{"formula": "Hf1 N4 Ti3", "sg": "Pm-3m", "xc": "DFT (PBEsol)", "remark": "doubtful", "ΔH_mix relative to HfN (Fm-3m) and TiN (Fm-3m) [meV/atom]": 36.58}
{"formula": "Hf2 N3 Ti1", "sg": "Immm", "xc": "PET-MAD-S 1.6 (machine-learned potential)", "ΔH_mix relative to HfN (Fm-3m) and TiN (Fm-3m) [meV/atom]": 3.000}